Computed values

## Ti₂NbNi (P4/mmm)
r²SCAN results
formation energy: -0.15 eV atom⁻¹

## Ti₅O₈ (P1)
r2SCAN+U results
formation energy: -3.16 eV atom⁻¹

## LiTlS2 (I-42d)
r²SCAN results
formation energy: -0.76 eV atom⁻¹

## TiCoIr₂ (P4/mmm)
r²SCAN results
formation energy: -0.60 eV atom⁻¹

## LiSbSiO5 (C2/c)
r²SCAN results
formation energy: -2.29 eV atom⁻¹

## Y₅Cu₂In (I4/mcm)
r²SCAN results
formation energy: -0.29 eV atom⁻¹

## Rb₂Mn₂US₆ (C2/m)
r2SCAN+rVV10 results
formation energy: -1.36 eV atom⁻¹

## Rb₃Sr₂TaO₆ (C2/m)
r²SCAN results
formation energy: -2.58 eV atom⁻¹

## Tl₃Ge₂Cl₇ (I4/mmm)
r2SCAN+rVV10 results
formation energy: -1.06 eV atom⁻¹

## Cu₇P (Fm-3m)
r²SCAN results
formation energy: 0.03 eV atom⁻¹

## CeUPo₄ (Imm2)
r2SCAN+rVV10 results
formation energy: -0.96 eV atom⁻¹

## Cu₃GeSe₃S (Cm)
r²SCAN results
formation energy: -0.34 eV atom⁻¹

## YFe₃Si₂ (P6/mmm)
r²SCAN results
formation energy: -0.46 eV atom⁻¹

## Sc₂MgGa₉ (P4/mmm)
r²SCAN results
formation energy: -0.34 eV atom⁻¹

## Sc2Pd5Al (Pbam)
r²SCAN results
formation energy: -0.93 eV atom⁻¹

## Ti2Nb2VB6 (Cmmm)
r²SCAN results
formation energy: -0.86 eV atom⁻¹